compound & space group & theory & result \\
\hline
cubic CrGa & Pm-3m & PBEsol & bulk modulus B 113 GPa \\
rhombohedral ZrHfO4 & R-3m & LDA & volume per atom 10.5 Å³/atom \\